Within r2SCAN+rVV10, the etch step (*O)SiF3 + Cl(g) → *O• + SiClF3(g) (Cl• breaking the last Si-O back bond, from the Si side; once the site has reacted with 2 HF) on α-cristobalite SiO2(101) at a surface fluorine density of 4.9 nm⁻² (in-plane supercell area: 1.63 nm2) is found to have a net Bader charge on the reacting Si atom at the saddle point of 3.33 e, a net Bader charge on the reacting O atom at the saddle point of -1.12 e and a net Bader charge on the reacting Cl atom at the saddle point of -0.68 e.